Simulation summary

At the r2SCAN+rVV10 level, the (105) surface of Fe2Zn in I4/mmm shows a work function φ of 4.39 eV.

According to r²SCAN, a (10-14) slab of GdY2Ni9 in R-3m has a work function φ of 3.22 eV.

According to r²SCAN, a (100) slab of CuNi4Se8 in F-43m has a work function φ of 5.36 eV.

At the r²SCAN level, the (210) surface of IrO2 in P42/mnm shows a work function φ of 5.73 eV.